Calculated properties

Cs$_2$CaF$_4$ (I4/mmm) by r²SCAN => average on-site harmonic force constant for cesium 35 N/m, average on-site harmonic force constant for calcium 171 N/m, average on-site harmonic force constant for fluorine 58 N/m
BaGaSnH (P3m1) by r²SCAN => average on-site harmonic force constant for barium 63 N/m, average on-site harmonic force constant for gallium 118 N/m, average on-site harmonic force constant for tin 105 N/m, average on-site harmonic force constant for hydrogen 54 N/m